Computed values

At the transition-state theory on RPBE with PBEsol's prefactor level, a single Fe adatom at a close-packed step of V(110) (remark: the same calculation in r2SCAN+rVV10 missed its lab check on barriers; the adatom is metastable, as it's lower once it enters or rearranges the surface; functionals disagree on its spin) shows a jump rate per path parallel to the step at its foot, 25 °C of 1.3e+08 s⁻¹, a jump rate per path parallel to the step at its foot, 100 °C of 1.1e+09 s⁻¹, a jump rate per path parallel to the step at its foot, 250 °C of 1.2e+10 s⁻¹ and a jump rate per path parallel to the step at its foot, 400 °C of 4.4e+10 s⁻¹.